Crystal & Symmetry & Case & Functional & Calculated E_LUMO − E_HOMO [eV] \\
\hline
ordered AlP0.75As0.25 & R3m, #160 & Se incorporated on the P sublattice (Se_P) (site 2 of 3), 1-in-12 replacement & PBE+D4 & 0.000 \\